Calculated properties

1. quartz (silicon(IV) oxide) [P3₂21], complex formed by Mg substituting for Si and Sn substituting for Si, charge -1, spin 1/2, about C1 symmetry, nucleus: Mg with 4 O at 1.82 to 2.01 Å, part of the defect, 2.01 Å from the atom with the most spin: PBEsol on HSE06 geometries (remark: HSE06, which gave the structure, may spread the hole too far) C_Q(²⁵Mg) 20.5 MHz, net spin within the atom's Voronoi cell -0.006 electrons